DFT results

Within rev-vdW-DF2, Hf2TiPtS8 [P2/m, #10] is found to have a formation energy of -1.30 eV/atom. Within HSE06, Ta5Rh4Pt [P4/mmm] is found to have a D(E) averaged from about 0.2 eV below to about 0.2 eV above EF of 0.608 states/eV per atom. Within HSEsol, neutral Se on the S site (SeS) (site 2 of 2) in a sheet of Sb2SSeTe (20-atom cell) is found to have an E_vac − E_CBM of 4.57 eV. Within HSE06, HgCrF6 [R-3, #148] (remark: doubtful) is found to have a calculated width of the largest electronic gap close to EF of 2.954 eV. The (100) face of ZrIn2Ga [I4/mmm, #139] (4.1 Å film) was studied in r²SCAN+SOC (remark: doubtful: it includes the strain energy of another functional's geometry), where its surface energy per unit area equals 1.31 J/m^2. Within r2SCAN, the (110) face of AgZnTe2 [I-42d, #122] (8.8 Å film) is found to have an average nearest-neighbor distance of 2.615 Å, a z_max − z_min of the slab's atomic positions of 7.209 Å and a shortest interatomic distance of 2.564 Å. A neutral As self-interstitial (As_i) in NaBeAs [P6_3/mmc, #194] (54-atom cell) was studied in r2SCAN, where its calculated width of the largest electronic gap close to EF equals 1.574 eV and its calculated highest occupied to lowest unoccupied eigenvalue gap equals 0.000 eV. A substitutional Hf impurity at the Nb site (HfNb) (next to 1 C and 5 N) in ZrNbCN [P4mm, #99] (12.5% Hf) was studied in r2SCAN, where its unit-cell parameter a equals 3.216 Å, its c equals 18.28 Å, its ⟨dNN⟩ (dopant site, 6-fold coordination) equals 2.264 Å and its atomic volume change ΔΩ/Ω0 equals 0.532 %. Within AM05, the (001) surface of CaGa2Sn [Pnma] (11.3 Å film) (remark: doubtful) is found to have a D(E) averaged from about 0.2 eV below to about 0.2 eV above EF of 0.407 states/eV per atom. The (10-10) face of Mg2Rh [P-62m, #189] (19.4 Å film) was studied in r2SCAN, where its D(E) averaged from about 0.2 eV below to about 0.2 eV above EF equals 0.328 states/eV per atom. Within PBEsol, the (311) face of A15 W (5.9 Å film) is found to have a D(E) averaged from about 0.2 eV below to about 0.2 eV above EF of 0.935 states/eV per atom. Within PBEsol, the (11-20) surface of Mn4ZnGaC2 [P-6m2] (4.3 Å film) is found to have a net magnetic moment μ of 1.09 μB/atom. Within r2SCAN, Ga3AlP3Sb [R3m, #160] is found to have a volume of 22.3 Å^3/atom. The (11-20) face of CsKCd2P2 [P-3m1, #164] (6.6 Å film) was studied in r2SCAN, where its calculated Eg (direct) equals 0.882 eV. Within WC, the (11-20) surface of Cd2Zn2S3Te [R3m] (6.1 Å film) is found to have an E_vac − E_CBM of 3.67 eV. Within r2SCAN, Cd2Zn5HgS2Te6 [Amm2] is found to have a D_calc of 5.772 g/cm³, an average nearest-neighbor distance of 2.540 Å, a unit-cell parameter a of 8.588 Å, a cell parameter along the b axis of 8.681 Å, a c of 12.21 Å and a mean Hg–neighbor distance (4 nearest neighbors) of 2.790 Å. Within HSE06, MgCu6Zn6 [P6/mmm, #191] (remark: doubtful) is found to have a D(E) averaged from about 0.4 eV below to about 0.4 eV above EF of 0.250 states/eV per atom. Within BEEF-vdW, the (010) surface of Y6Bi3TeSe2 [C2/m] (19.2 Å film) is found to have a WF of 3.45 eV. The (110) face of Co2P2O7 [C2/m, #12] (5.0 Å film) was studied in r²SCAN+rVV10, where its E_vac − E_CBM equals 4.96 eV. Within HSEsol, rutile SnO2 is found to have a calculated Eg (direct) of 2.827 eV. Measurements on it find a band gap of 3.6 eV (bulk). Within SCAN, the (110) face of SnGe2Se2Te [Cmc2_1, #36] (11.4 Å film) is found to have an E_vac − E_VBM of 4.60 eV. Al substituting for Cd in K2CdSn [Cmcm] (1 in 8) was studied in r2SCAN, where its unit-cell parameter a equals 10.88 Å, its cell parameter along the b axis equals 8.686 Å, its c equals 6.328 Å, its ⟨dNN⟩ (dopant site, 2-fold coordination) equals 2.644 Å and its atomic volume change ΔΩ/Ω0 equals -1.332 %. The (010) face of CsCNSe [Pnma, #62] (15.9 Å film) was studied in HSE06, where its calculated band gap equals 4.69 eV. Within r2SCAN, Mg2ZrTiO6 [R3, #146] is found to have an energy at which optical absorption first reaches 10 per micrometre of 4.221 eV, a reflectivity R(λ = 589 nm) of 13.93 %, an index of refraction n for 589 nm light of 2.191, an extinction coefficient κ (λ = 589 nm) of 0.000, an index of refraction n for 193 nm light of 2.285 and an extinction coefficient κ (λ = 193 nm) of 1.087. Within LDA, a substitutional W impurity at the Pd site (WPd) in MoSi2-type Ti2Pd (20% W) is found to have a D(E) averaged from about 0.4 eV below to about 0.4 eV above EF of 0.989 states/eV per atom. Within mTASK, a neutral N vacancy (site 2 of 4) in Ga2AlN2As [Pm] (24-atom cell) is found to have a D(E) averaged from about 0.4 eV below to about 0.4 eV above EF of 0.085 states/eV per atom. Within HSE06, the (100) face of Y3Ni2Si2 [Immm, #71] (4.0 Å film) is found to have a WF of 3.48 eV. CsTiSe2 [C2/c, #15] was studied in HSE06, where its D_calc equals 3.837 g/cm³, its average nearest-neighbor distance equals 2.801 Å, its unit-cell parameter a equals 7.960 Å, its cell parameter along the b axis equals 13.05 Å, its c equals 6.092 Å and its angle between the a and c axes of the conventional cell equals 112.1 degrees. Within HSE06, YbZn11 [I4_1/amd, #141] is found to have a D(E) averaged from about 0.4 eV below to about 0.4 eV above EF of 0.174 states/eV per atom. Within PBEsol, Ga6SbAs5 [P31m, #157] is found to have a formation energy of -0.26 eV/atom. Within WC, neutral Ge on the Rh site (GeRh) in SrRhIrGe2 [I-4m2, #119] (25-atom cell) is found to have a D(E) averaged from about 0.4 eV below to about 0.4 eV above EF of 0.389 states/eV per atom. BaLa2Co [P-3m1] was studied in PBEsol (remark: without LO-TO splitting), where its highest optical phonon frequency at Γ equals 152 cm^-1.